First-principles data

Calculations on the V_Si–H complex in tungsten disilicide (space group I4/mmm, no. 139) (H next to 1 W and 4 Si) with PBEsol on rescaled r²SCAN geometries (remark: not checked against measurements) yield a binding energy of interstitial H to the vacancy (positive if they attract, without zero-point energy) of 1.65 eV and a binding energy of interstitial H to the vacancy (positive if they attract, with zero-point energy from r2SCAN) of 1.71 eV.